Computed values

Calculations on V2MoNi intermetallic [P4/mmm] with DFT (r2SCAN) yield a theoretical bandgap of 0.00 eV.
Calculations on lithium cerium oxide (Li8CeO6) [R-3] with hybrid DFT (HSE06) yield a theoretical bandgap of 4.59 eV.
Calculations on potassium rhenium sulfide (K2ReS4) [P21/m] with hybrid DFT (HSE06) yield a theoretical bandgap of 0.56 eV.
With DFT (r2SCAN), we obtain for Ca2PdAu3Ga4 [P-4m2] a theoretical bandgap of 0.00 eV.
Calculations on AuPSe [Pca21] with hybrid DFT (HSE06) yield a theoretical bandgap of 0.71 eV.
With hybrid DFT (HSE06), we obtain for francium mercury fluoride (Fr3Hg2F9) [P-3m1] a theoretical bandgap of 0.47 eV.
Calculations on SnV2(PO4)3 [C2] with hybrid DFT (HSE06) yield a theoretical bandgap of 1.97 eV.
With hybrid DFT (HSE06), we obtain for lanthanum yttrium scandium telluride (LaY2ScTe4) [P2/m] a theoretical bandgap of 0.00 eV.